tetragonal Ga1 Se2 Tl1 (1 0 0) in I4/mcm, No. 140, film thickness 11.9 Å by r²SCAN => E_surf 0.2 J/m²
trigonal In3 Pt2 (0001) in P-3m1, No. 164, film thickness 16.6 Å by GGA-PBEsol => E_surf 1.0 J/m²
Ba2Ag3In6 in P-62m, (10-10) surface, 14.9 Å film by r²SCAN => E_surf 0.6 J/m²
cubic Ag1 Al1 Sc1 Zn1 (1 1 0) in F-43m, No. 216, film thickness 4.5 Å by optPBE-vdW (remark: doubtful: it includes the strain energy of another functional's geometry) => E_surf 1.2 J/m²
tetragonal Co2 Ge2 Lu1 (1 0 0) in I4/mmm, No. 139, film thickness 3.9 Å by PET-OMat-S (machine-learned potential) => E_surf 1.4 J/m²
tetragonal Pd8 Ti1 (0 0 1) in I4/mmm, No. 139, film thickness 3.9 Å by MS-PBEl (remark: doubtful: it includes the strain energy of another functional's geometry) => E_surf 1.8 J/m²
Hf2VPt in P4/mmm, (110) surface, 9.2 Å film by BLYP (remark: doubtful: it includes the strain energy of another functional's geometry) => E_surf 1.5 J/m²
LaRu2AlO6 in Pmn21, (010) surface, 11.1 Å film by GGA-PBEsol => E_surf 1.1 J/m²
Ba4In2O in I41/amd, (001) surface, 22.8 Å film by HISS (remark: doubtful: it includes the strain energy of another functional's geometry) => E_surf 0.6 J/m²
tetragonal La1 Mg1 Pt1 (1 0 0) in P4/nmm, No. 129, film thickness 8.4 Å by MACE-MPA-0 (machine-learned potential) => E_surf 0.8 J/m²
Li2AcBS4 in I-42m, (100) surface, 12.6 Å film by r2SCAN+D3(BJ)-ATM => E_surf 0.9 J/m²
Ti13Ni2 in P-1, (010) surface, 12.8 Å film by vdW-DF2 (remark: doubtful: it includes the strain energy of another functional's geometry) => E_surf 1.7 J/m²